With r2SCAN, we obtain for BeSc4SiS3 [P3m1] a total magnetic moment per atom of 0.00 μB per atom. With r2SCAN, we obtain for HfTaAl6 [P4/mmm] a total magnetic moment per atom of 0.00 μB per atom. With r2SCAN, we obtain for HfZn2As2I2 [P-3m1] a total magnetic moment per atom of 0.00 μB per atom. With r2SCAN, we obtain for Y2ZnS [Cmcm] a total magnetic moment per atom of 0.00 μB per atom. With r²SCAN+rVV10, we obtain for ordered Hf0.5Zr0.5Cl4 [P2] a total magnetic moment per atom of 0.00 μB per atom. With r2SCAN, we obtain for Cu2O [Fd-3m] a total magnetic moment per atom of 0.00 μB per atom. Calculations on Mg3SiN [Pm-3m] with PBEsol yield a total magnetic moment per atom of 0.00 μB per atom. With r2SCAN, we obtain for calcium rhenium oxide (CaRe2O8) [P213] a total magnetic moment per atom of 0.00 μB per atom. With r2SCAN, we obtain for intermetallic Mn3CoPd2 [P-3m1] a total magnetic moment per atom of 2.35 μB per atom. With r²SCAN+rVV10, we obtain for neodymium bismuth telluride (Nd2BiTe4) [Imma] (remark: 4f moments left out) a total magnetic moment per atom of 0.00 μB per atom. Calculations on Mn4Co4GeSi3 [Pm] with r2SCAN yield a total magnetic moment per atom of 1.33 μB per atom. Calculations on CdGaAsSe [P3m1] with r2SCAN yield a total magnetic moment per atom of 0.00 μB per atom. With r²SCANh, we obtain for zinc zirconium titanium nitride (Zn3Zr2TiN6) [P31m] a total magnetic moment per atom of 0.00 μB per atom. Calculations on Ni6CrO8 [Fm-3m] with r²SCAN+U+rVV10 (remark: the magnetic order is undecided) yield a total magnetic moment per atom of 0.13 μB per atom. Calculations on intermetallic IrPdIn2 [P4/mmm] with r2SCAN yield a total magnetic moment per atom of 0.00 μB per atom. With PBEsol, we obtain for La4NdRu4As2P2O6 [I4/mmm] (remark: 4f moments left out) a total magnetic moment per atom of 0.00 μB per atom.